A pair made of substitutional I on the Te site and a Cd vacancy defect in Cd1 Te1 (net charge -1 e) was studied in r²SCAN (remark: such values missed their lab check, which had only other elements), where its initial-state Te 3d binding-energy shift from the perfect crystal (mean over 3 atoms 3.3 Å from the defect's centre) equals -0.74 eV, its initial-state Cd 3d binding-energy shift from the perfect crystal (mean over 3 atoms 3.7 Å from the defect's centre) equals -0.04 eV, its initial-state Cd 3d binding-energy shift from the perfect crystal (mean over 6 atoms 4.8 Å from the defect's centre) equals -0.38 eV and its initial-state Cd 3d binding-energy shift from the perfect crystal (mean over 3 atoms 5.7 Å from the defect's centre) equals -0.42 eV.